DFT results

Task: estimate the DFT-r2SCAN result for tin in place of an niobium atom in amorphous NbN (mean across local environments, one per site) (remark: not checked against measurements; a learned potential made the glass; some hops differ from the host atom's; sites were chosen for an easy hop of the host's atom).
Answer: binding energy to a neighbouring Nb vacancy (positive if they attract) 0.38 eV and activation energy of the vacancy hop relative to Nb's own (barrier difference less binding) -1.31 eV